Simulation summary

r²SCAN+rVV10 predicts that rhombohedral HfN2Zn (space group No. 166) has a net moment of 0.00 μB/atom.